DFT results

Ru(0001)-(2×2)-O (0.25 ML, hcp sites) after adsorption of 23.8 F/nm², lateral cell area of 1.01 nm² / r2SCAN+rVV10 (remark: a rebuilt layer, which a real surface needn't reach; from a provisional projection) / mean F–Ru pair ICOHP for added F located more than 0.6 Å below the topmost of its 2 bonded Ru: -2.68 eV / F–Ru bond order ⟨ICOBI⟩ for added F with 2-fold Ru coordination and at least one bonded Ru more than 0.6 Å above it: 0.29